Calculated properties

| Formula | Case | Theory | Remark | net Ru deposition per ALD cycle at 400 °C [atoms/nm²] |
|---|---|---|---|---|
| Ru growth on Ru(10-15) by thermal ALD, half-cycle A: Ru(Me-amd)2(CO)2, half-cycle B: CH3OH | doses: 10 Pa for 2 s then 100 Pa for 10 s, with 5 s purges, Me-amd: N,N'-dimethylacetamidinate | a mean-field microkinetic model on RPBE//rev-vdW-DF2 (worse than guessing on published processes) | this model missed its lab check; every site acts as a step edge in the model; the precursor already loosens a ligand as it lands; the model has no sink for the precursor's carbon, so any that stays limits growth; unlimited, CVD-like growth from an endless supply of gas; not yet steady | 0.34 |